Simulation summary

At the r2SCAN meta-GGA level, the (20-21) surface of Mg2RhTe3 (P63/mmc) shows a specific surface energy of 0.42 J m-2.